Simulation summary

Calculations on a vacuum-separated ZrO2 (010) slab containing 6 cation planes and constructed from the non-centrosymmetric orthorhombic structure (space group Pca2_1) (polar along c, peroxide formed by adding 1 O to each face of the 27 Å² cell) with r²SCAN on r²SCAN+rVV10 geometries (remark: not checked against measurements; the bare film is only metastable) yield a surface peroxide formation energy E_f per extra O atom (bare slab reference, O2 reservoir, negative if favorable) of 0.092 eV.